unpassivated Ge(100) p(2×2) surface with buckled dimers, reaction BCl3 → BCl2* + Cl* (dissociative adsorption), A = 1.28 nm² per surface cell by r2SCAN+rVV10 -> length of the newly formed B-Ge bond in the product 2.05 Å, length of the newly formed Cl-Ge bond in the product 2.21 Å
amorphous Ga-Zn mixed oxide with a molar Ga-to-Zn ratio of 1:1, O atom (neighbours Ga at 1.91 Å (which has 4 O), Zn at 1.96 Å (3 O), Zn at 2.07 Å (4 O), Zn at 2.14 Å (4 O); 3.06 Å from the defect) at an O vacancy with one H 2.2 Å away (charge -1; as H on metal; the missing O was bonded to 1 Ga and 3 Zn; the metals nearest to the vacant site are Ga at 1.5 Å, Zn at 1.7 Å, Zn at 1.8 Å, Zn at 2.0 Å and Ga at 3.3 Å) by LAK on r2SCAN geometries (remark: such values missed their lab check; a learned potential made the glass; metals trap two of the electrons) -> ¹⁷O NMR quadrupolar coupling parameter C_Q 1.63 MHz, EFG asymmetry parameter η 0.35
amorphous Ga-Zn mixed oxide with a molar Ga-to-Zn ratio of 1:5, O atom (bonded to 4 Zn; 3.71 Å from the defect) at interstitial H (charge +1; as a hydroxyl; nearest metals Zn at 2.4 Å, Zn at 2.6 Å, Zn at 3.1 Å, Ga at 3.1 Å and Zn at 3.1 Å) by r2SCAN meta-GGA (remark: not checked against measurements; a learned potential made the glass; without the cell's charged background, about 0.2 eV higher per unit of positive charge; with the core hole its sign may differ) -> initial-state contribution to the O 1s binding energy shift from the average over O atoms in the defect-free film -0.01 eV, initial-state O 1s core-level binding energy shift relative to the same atom in the defect-free structure 0.01 eV
monoclinic ZrO2, N-for-O substitution adjacent to a N-for-O substitution (N(O)–N(O)), charge +2, spin 1, on the O site with 3 Zr at a mean 2.09 Å and the O site with 3 Zr at a mean 2.09 Å, about C1 symmetry, nucleus: Zr with 6 O at 2.03 to 2.31 Å and 1 N at 2.35 Å, 3.13 Å from the atom with the most spin by HSE06 hybrid DFT (remark: the ground state is unsure; the isotropic part lacks core polarization) -> axial hyperfine parameter b of ⁹¹Zr (defined by A∥ = a + 2b) -3.74 MHz
α-cristobalite SiO2(101) surface with 4.9 single silanol groups/nm², reaction Y-O-H* + SiMe3(NMe2) → Y-O-SiMe3* + HNMe2 (next cycle's ligand exchange; following O-H* + YCp3 → O-Y(C5H5)2* + CpH and then O-Y(C5H5)2* + H2O → O-Y(C5H5)(OH)* + CpH and then O-Y(C5H5)(OH)* + H2O → O-Y(OH)2* + CpH; the grafted Y is bonded to three O and one OH of the surface), in-plane supercell area of 1.63 nm² by RPBE//r2SCAN+rVV10 (remark: not checked against measurements; a surface group had already gained or lost an atom, unlike in the equation; the reference surface relaxed to a lower form; the starting fragment isn't quite the equation's) -> adsorption energy E_ads of the reactant (negative = exothermic) 0.07 eV, overall reaction energy ΔE (isolated reactants → isolated products) -0.62 eV, reaction energy at the best site found, after byproduct desorption and relative to the separated reactants -0.84 eV, reaction energy ΔE from non-interacting reactants to adsorbed products, desorption not included -0.51 eV, desorption energy E_des of the gaseous product -0.12 eV
free-standing wz-ZnO(10-10) (bulk space group P6_3mc, thickness of 6 cation layers), 2×1 cell, bare, 1 Ga on Zn sites and 1 N on O sites per 34 Å² cell, dopants in the outermost cation layer by one-shot HSE06 on r2SCAN+rVV10 orbitals and geometries (remark: not checked against measurements) -> solution energy (taking up β-Ga2O3 and NH3 and giving off wurtzite ZnO and H2O) 0.545 eV per Ga
reactant complex of the gas-phase abstraction Ru(C2H5)Cp(CO)2 + Cl → Ru(CH3CH)Cp(CO)2 + HCl, spin doublet by r2SCAN-D4//ωB97X-D3(BJ) (remark: not checked against measurements) -> enthalpy at 298 K with respect to the infinitely separated reactants -105.2 kJ/mol
amorphous In-Ga mixed oxide with a molar In-to-Ga ratio of 1:1, Ga atom (bonded to 4 O; 2.28 Å from the defect) at interstitial H (charge -1; as a hydroxyl; nearest metals Ga at 2.3 Å, Ga at 2.5 Å, In at 2.5 Å, In at 3.2 Å and In at 3.2 Å) by r2SCAN meta-GGA (remark: such values missed their lab check; a learned potential made the glass; metals trap two of the electrons, and in HSE06 such forms are almost never as stable as charge +1; includes a lasting rearrangement of the glass) -> C_Q(⁷¹Ga) 14.5 MHz, EFG asymmetry parameter η 0.48
TiN(111) slab capped by a complete layer of NH in place of the next N plane, adsorbed product of the step N-H* + ZnEt2 → N-ZnEt* + C2H6, adsorption density 1.08 nm⁻² by r2SCAN on r2SCAN+rVV10 geometries (remark: an idealized termination; the product may have lower forms) -> work function after adsorption 3.10 eV
the aqueous equilibrium [Ge(C2O4)2(H2O)2] ⇌ [Ge(C2O4)2(OH)(H2O)]⁻ + H⁺, ligand, in any protonation state: oxalate by PBE0-D3(BJ)/SMD//B3LYP-D4 with no outer waters and a literature proton hydration energy (remark: the same calculation in ωB97M-V/SMD missed its lab check; the method's mean absolute error on like measurements is 4.1 log units) -> ionisation constant pKa at 25 °C -7.7
OH-modified Si(111) with one Si–OH bond at every surface Si atom, band of the bend of OH bonded to Si (5 modes per cell) at the reacting site before the step O-H* + MoO2Cl2 → O-MoO2Cl* + HCl, in-plane cell area of 1.2 nm² by r2SCAN+rVV10 (remark: an idealized termination) -> ω_harm (intensity-weighted mean) 930 cm-1, ω_harm (D in place of H) 687 cm-1
hcp Ru(0001) / 1 atomic plane of rock-salt TiN(001) / hcp Ru(0001) junction, bottom-up layer order, 16:11:16 surface meshes in the common cell, largest strain 2.1%, in-plane misorientation of close-packed rows 4° between layers 1 and 2 and 4° between layers 2 and 3 by RPBE (remark: the same calculation in r2SCAN missed its lab check; an idealized interface; a layer is distorted or partly rebuilt; a lower structure may exist) -> Dupré work of adhesion W_A between TiN and the Ru beneath it 1.83 J m⁻²
reaction AlCl3* → AlCl2* + Cl* on Al-terminated θ-CuAl2(001) precovered with 3.8 (Cp) per nm², in-plane cell area 1.83 nm² by harmonic transition-state theory on optB88-vdW//rev-vdW-DF2 (remark: the same calculation in rev-vdW-DF2 missed its lab check on clean surfaces' barriers; the surface itself rearranges; the layer rearranges into a higher form than its reference, and a lower one may exist; the search may have missed a lower arrangement of the layer; only an estimate, as no saddle converged; may be too fast, as any rise to the separated fragments isn't counted) -> 200 °C forward rate constant, log10(k/s⁻¹) -4.1, 300 °C forward rate constant, log10(k/s⁻¹) -1.4, 400 °C forward rate constant, log10(k/s⁻¹) 0.6
transition state of the gas-phase abstraction Mo(PhEt)2 + CH3 → Mo(cyclo[C(CH2CH2)CHCHCHCHCH])(PhEt) + CH4, doublet path; PhEt: ethylbenzene by ωB97X-D3(BJ) -> imaginary frequency magnitude 1793 cm-1, sum of Hirshfeld atomic charges Σq over the fragment from reactant 1 0.03 e, spin density summed over the first reactant's atoms 0.51
TiSi2 (Cmcm, #63), unsupported (110) film with a thickness of 0.8 nm, made, 14 atomic layers, symmetric Si termination, as-cut d_12 = 0.40 Å to the subsurface Si layer, T = 300 K, I ∥ [001] by PBEsol on rescaled r2SCAN geometries (remark: not checked against measurements) -> ballistic conductance per unit width at E − E_F = -0.2 eV 5.19 G₀/nm, ballistic conductance per unit width at E − E_F = -0.1 eV 4.77 G₀/nm, ballistic conductance per unit width at E − E_F = +0.1 eV 3.98 G₀/nm, ballistic conductance per unit width at E − E_F = +0.2 eV 3.42 G₀/nm
bare NiSi(010), in the setting Pnma, whose b is the shortest axis, O atom (bonded to C; one of 2 alike) of intact adsorbed CoCp(CO)2, coverage 0.89 per nm² by r2SCAN on r2SCAN+rVV10 geometries (remark: the thin slab distorts; the surface is metastable, as it has a lower form; partly dissociated, with a bond stretched by over 18%) -> initial-state O 1s CLS range over like atoms (max − min) 0.14 eV
amorphous In-Ga mixed oxide with a molar In-to-Ga ratio of 1:2, O atom (neighbours Ga at 1.81 Å (which has 4 O), Ga at 1.88 Å (5 O), In at 2.14 Å (6 O)), defect-free, melt-quenched sample 6, broadened by 1 eV, energy scale aligned to the experimental peak of ZnO by LAK with a full core hole on r2SCAN geometries (remark: not checked against measurements; a learned potential made the glass) -> cross section at the 1st of 2 maxima in the O K-edge NEXAFS spectrum 1.23 Mb, X-ray absorption cross-section σ at the 2nd of 2 O K-edge peaks 0.75 Mb
gaseous RhBr3, name: rhodium tribromide by binary-encounter-Bethe (BEB) theory on G0W0 levels//ωB97X-D3(BJ) (remark: not checked against measurements; a ground state's spin is unsure) -> total electron-impact ionization cross section Q_ion(70 eV) 18.6 Å², total electron-impact ionization cross section Q_ion(100 eV) 17.7 Å², total electron-impact ionization cross section Q_ion(200 eV) 13.7 Å², total electron-impact ionization cross section Q_ion(500 eV) 7.88 Å², total electron-impact ionization cross section Q_ion(1000 eV) 4.73 Å²
CH3O* on Mo(110) at an acac precoverage of 2.3 nm⁻², 1.75 nm² cell, acac: acetylacetonate by RPBE//rev-vdW-DF2 (remark: the same calculation in rev-vdW-DF2 missed its lab check on clean surfaces; the layer has a lower arrangement that the search missed; the clean surface's cell may differ in width) -> ΔE_ads relative to the clean surface (positive = weaker adsorption) 0.44 eV
orthorhombic Hf0.5Zr0.5O2 slab between the (111) surfaces of two TiN electrodes, O vacancy (1.4 Å outside the electrode's outer plane that the polarization points away from; nearest its centre are Ti at 2.0 Å, Hf at 2.1 Å and Ti at 2.2 Å) in a stack by PBEsol on r2SCAN geometries (remark: atoms' shifts narrowly missed their lab check; one small model of the interface; the stack's own moments are left out) -> average initial-state O 1s BE shift due to the defect for 2 atoms 2.9 Å from its center 0.11 eV, N 1s ΔBE due to the defect (initial state, single atom, r = 2.9 Å from the defect centre) -0.01 eV, average initial-state N 1s BE shift due to the defect for 2 atoms 3.1 Å from its center -0.08 eV, O 1s ΔBE due to the defect (initial state, single atom, r = 3.4 Å from the defect centre) -0.01 eV, Ti 2p ΔBE due to the defect (initial state, single atom, r = 3.5 Å from the defect centre) 0.02 eV, Hf 4f ΔBE due to the defect (initial state, single atom, r = 3.6 Å from the defect centre) -0.03 eV
hexagonal La2O3 (P-3m1), interstitial O, charge 0, at a 6-fold site of O, Ci but nearly C2h symmetry, local vibrational mode: the only one, mainly a stretch of O-O by r2SCAN meta-GGA (remark: its lab check passed, but had no case like this) -> harmonic wavenumber shift Δν on substituting ¹⁸O for ¹⁶O at the defect's oxygen site -26.4 cm-1, isotopic shift in harmonic frequency on substituting ¹⁸O for ¹⁶O at a site 1.45 Å from the defect's O -26.4 cm-1
sapphire (Al2O3), Ta-for-Al substitution (Ta(Al)), total magnetic moment 3 μB for q = -1 and 2 μB for q = -2 by HSE06 hybrid DFT (remark: such values missed their lab check) -> structural relaxation energy of the q = -1 state from the atomic positions of the q = -2 state 2.43 eV
MgAl2O4 spinel (Fd-3m), Sc on Mg's site, in the growth that favours it most, with chemical potentials relative to the elements of -1.53 eV for Sc and -0.82 eV for Mg by r2SCAN with HSE06 band edges (remark: not checked against measurements) -> defect formation energy of the +1 charge state for E_F at the valence band edge -4.18 eV, defect formation energy E^f for a mid-gap Fermi level -0.59 eV
reaction MoF6* → MoF5* + F* on Si-terminated Mo3Si(110) precovered with 3.0 N(CH3)2 per nm², in-plane cell area 1.35 nm² by harmonic transition-state theory on RPBE//rev-vdW-DF2 (remark: the layer rearranges into a higher form than its reference, and a lower one may exist; may be too fast, as any rise to the separated fragments isn't counted) -> 200 °C forward rate constant, log10(k/s⁻¹) 3.2, 300 °C forward rate constant, log10(k/s⁻¹) 4.8, 400 °C forward rate constant, log10(k/s⁻¹) 5.8
monoclinic (P21/c) HfO2 with Ca on 6.25% of the cation sites and W on 6.25% of the cation sites, stress-free, one quasi-random Hf28Ca2W2O64 cell by r2SCAN+rVV10 -> Bader charge of Ca (average) 1.57 e, Bader charge of Hf (average) 2.72 e, Bader charge of W (average) 3.14 e, Bader charge of O (average) -1.34 e
amorphous In-Ga-Zn oxide (In:Ga:Zn = 1:4:1), O atom (bonded to 2 Ga and 1 Zn; 3.75 Å from the defect) at interstitial H (charge -1; as a hydroxyl; nearest metals Ga at 2.4 Å, Zn at 2.4 Å, Ga at 2.5 Å, Ga at 2.5 Å and In at 2.8 Å) by HSE06 on r2SCAN geometries (remark: such values missed their lab check; a learned potential made the glass; metals trap two of the electrons, and in HSE06 such forms are almost never as stable as charge +1) -> ¹⁷O NMR quadrupolar coupling parameter C_Q 5.31 MHz
Mo(NH2)(PF3)* decomposition to Mo(NH)(PF3)* + H* over Mo/N-terminated β-Mo2N(001) by harmonic transition-state theory on rev-vdW-DF2 (remark: this method missed its lab check on barriers) -> 200 °C forward rate constant, log10(k/s⁻¹) 0.8, 300 °C forward rate constant, log10(k/s⁻¹) 2.8, 400 °C forward rate constant, log10(k/s⁻¹) 4.2
bixbyite Y2O3, Al-for-Y substitution (Al(Y)), charge -1, spin 1/2, on the Y site with 6 O at a mean 2.28 Å, about C1 symmetry, nucleus: Y with 6 O at 2.22 to 2.38 Å, 3.83 Å from the atom with the most spin by DD-PBE0 on HSE06 geometries (remark: hardly checked against measurements for such a metal; the orbital term is left out, and may be large; the isotropic part lacks core polarization) -> A_iso(⁸⁹Y) -15.1 MHz, Y-89 axial HFCC b (A∥ = a_iso + 2b) -1.98 MHz
amorphous In-Zn mixed oxide with a molar In-to-Zn ratio of 1:3, In atom (with a share of the trapped electrons; neighbours O at 2.20, 2.25, 2.26, 2.27 and 2.38 Å; nearest metal Zn at 2.72 Å; 2.13 Å from the defect) at an O vacancy with one H 3.5 Å away (charge -1; as H on metal; the missing O was bonded to 1 In and 3 Zn; the metals nearest to the vacant site are Zn at 1.5 Å, Zn at 2.0 Å, Zn at 2.1 Å, In at 2.1 Å and In at 3.5 Å) by LAK ΔSCF on r2SCAN geometries (remark: not checked against measurements; a learned potential made the glass; it may ionize in a larger cell; metals trap two of the electrons, and in HSE06 such forms are almost never as stable as charge +1; without the cell's charged background, about 0.2 eV higher per unit of positive charge) -> In 3d BE shift vs. mean In BE of the defect-free film -0.36 eV
atomic P on the Pd(100) surface, 1.6 P atoms/nm², most stable site by rev-vdW-DF2 -> z(P) − z(top atoms of clean surface) 0.67 Å, shortest P–Pd distance 2.22 Å, net Bader charge of P 0.37 e
elementary step AlCl3I* → AlCl2I* + Cl* on the Al/Cu-terminated η2-CuAl(001) surface, with cell axes ordered b < c < a by RPBE//rev-vdW-DF2 (remark: this method puts whole depositions too far uphill) -> ΔE_rxn (species adsorbed separately) -0.45 eV
HCOO on the (10-15) surface of ruthenium precovered with 5.9 C2H5 species per nm², in-plane cell area 1.35 nm² by RPBE//rev-vdW-DF2 (remark: the same calculation in rev-vdW-DF2 missed its lab check on clean surfaces; the layer rearranges into a higher form than its reference, and a lower one may exist; the layer has a lower arrangement that the search missed; the search may have missed a lower arrangement of the layer) -> formation energy (gas-phase references: H2O, CH4, H2) 2.61 eV, ΔE_ads relative to the clean surface (positive = weaker adsorption) 1.81 eV